DFT results

ScGa5B2N8 (P3m1)
functional: DFT-HSE06
calculated E<sub>g</sub> (direct): 3.520 eV
hole eff. mass (directional harmonic avg.): 0.722 m0

hexagonal IrGe (P6<sub>3</sub>/mmc)
functional: DFT-r2SCAN
crystal density: 13.60 g/cc
mean nearest-neighbor separation: 2.533 angstrom
cell length a: 3.687 angstrom
cell length c: 5.491 angstrom
shortest distance between iridium and a neighbouring atom: 2.533 angstrom

Ti2Se (P63/mmc)
functional: HSEsol
calculated band gap: 0.0 eV

chalcopyrite ZnGeAs2 (I-42d), +1% biaxial strain in the (100) plane
functional: DFT-PBEsol
energy relative to the unstrained structure: 1.205 meV atom⁻¹
⟨σ<sub>∥</sub>⟩ (tension positive): 1.033 GPa

FeCN2 (P63/mmc)
functional: mBEEF
remark: not the ground state
total magnetic moment per atom: 1.0 μB per atom

Cr8Ru (I4/mmm), +3% biaxial strain in the (001) plane
functional: DFT-r2SCAN
cell length a: 8.806 angstrom
cell length c: 2.793 angstrom
crystal density: 7.929 g/cc
mean nearest-neighbor separation: 2.439 angstrom
minimum first-shell distance around Ru: 2.572 angstrom
distance from ruthenium to the furthest atom in its first coordination sphere: 2.954 angstrom

rhombohedral TaNbRuCo<sub>3</sub> (R3m), biaxial ε<sub>∥</sub> = +2.4%, (11-20) plane
functional: SCAN+rVV10
density of states N(E) averaged over approximately E<sub>F</sub> ± 0.2 eV: 0.889 states/eV per atom
spin polarisation near the Fermi level: 4.72 %
highest spin magnetic moment among all atomic sites: 1.524 μB

orthorhombic Ag<sub>5</sub>PO<sub>4</sub>F<sub>2</sub> (Amm2), uniaxial strain ε = +3% along [100]
functional: DFT-HSE06
calculated E<sub>g</sub> (direct): 1.960 eV
energy relative to the unstrained structure: 2.726 meV atom⁻¹
axial stress under uniaxial loading (tensile positive): 1.886 GPa

tetragonal Zr<sub>8</sub>CuNiGa<sub>2</sub> (P422)
functional: DFT-HSE06
ΔE<sub>f</sub>: -0.3 eV atom⁻¹

rhombohedral Ag<sub>8</sub>In<sub>3</sub>Bi (R3m)
functional: SG4
ΔE<sub>f</sub>: 0.0 eV atom⁻¹

orthorhombic Nb<sub>2</sub>WVO<sub>8</sub> (Cmmm)
functional: AM05
remark: not the ground state
density of states N(E) averaged over approximately E<sub>F</sub> ± 0.4 eV: 0.549 states/eV per atom
spin polarisation near the Fermi level: 16.40 %
highest spin magnetic moment among all atomic sites: 1.714 μB

tetragonal BaLaMn<sub>2</sub>S<sub>5</sub> (P4/mmm), biaxial ε<sub>∥</sub> = -0.75%, (001) plane
functional: DFT-HSE06
calculated band gap: 0.0 eV